Formula  Symmetry  Functional  Magnetic moment per atom [Bohr magnetons per atom]  lab value
BiF5  I4/mcm  r2SCAN+D4  0.00  -
NaPF6  P42/mcm  r2SCAN meta-GGA  0.00  -
V4Mn3Cu  Im-3m  r2SCAN meta-GGA  0.13  -
WS2  R3m  DFT (PBE)  0.00  -
Li2TlBO4  I-42m  r2SCAN meta-GGA  0.00  -
EuAu  Cmcm  r2SCAN meta-GGA  3.65  -
Ca2(CN2)I2  C2/m  r2SCAN+rVV10  0.00  -
NaTcO(PO4)  C2/c  r2SCAN meta-GGA  0.00  -
ScMgAu4  P4/mmm  r2SCAN meta-GGA  0.00  -
LiZr2N3  R3m  r2SCAN meta-GGA  0.00  -
YCoBN  P4/nmm  DFT (PBE)  0.00  -
La4Co4O11  Pm  r2SCAN+U  0.00  -
CuInP2Se6  P31c  r2SCAN meta-GGA  0.00  -
CaFeO3  P2_1/c  PBE0  0.00  -
demartinite (K2SiF6)  P63mc  DFT (PBE)  0.00  -
NbIrSb  F-43m  DFT (PBE)  0.12  -
PdF3  R-3c  r2SCAN meta-GGA  0.25  PdF3 (LiSbF6 type, R-3): saturation moment per atom 0.225 μB (4.2 K, magnetization vs 1/H)
K3Nb3O6(BO3)2  P31m  HSE06 hybrid DFT  0.00  -
InGaSe3  Cc  r2SCAN+rVV10  0.00  -
NiZn11Ga2  C2/m  r2SCAN meta-GGA  0.00  -
Tc3Ir  P6_3/mmc  r2SCAN meta-GGA  0.00  -
Cs2MnF6  Fm-3m  r2SCAN meta-GGA  0.33  -
HfTaIr6  P4/mmm  r2SCAN meta-GGA  0.00  -
Cs2AuRhI6  Fm-3m  r2SCAN+rVV10  0.00  -
(SF3)(AsF6)  P6_3  r2SCAN+D4  0.00  -
HfH3(BH4)  Pccm  DFT (PBE)  0.00  -
NaLi2Bi  Fm-3m  HSE06 hybrid DFT  0.00  -
Zn2Ni3FeO8  C2/m  r2SCAN meta-GGA  0.01  -
FeO2  Pbca  r2SCAN meta-GGA  0.00  -
Ti3PbH3  Pm-3n  r2SCAN meta-GGA  0.00  -
Ag3Au2In5Se10  C2  r2SCAN+rVV10  0.00  -
Mn3Mo3O8  R3m  r2SCAN meta-GGA  0.00  -